DFT results

Formula & System & Functional & Remark & ¹⁷O quadrupolar coupling constant C_Q [MHz] \\
\hline
low-density a-InGaZnO$_4$ model with ρ = 5.53 g·cm⁻³ & O atom (bonded to 1 Ga and 2 Zn at 1.83 to 1.91 Å), no defects, quench #3 & r²SCAN with semicore states & such values missed their lab check; a learned potential made the glass & 4.63 \\